Computed values

r²SCAN predicts that Ba2Sr2As3 (I213, No. 199) has an enthalpy of formation of -1.3 eV per atom.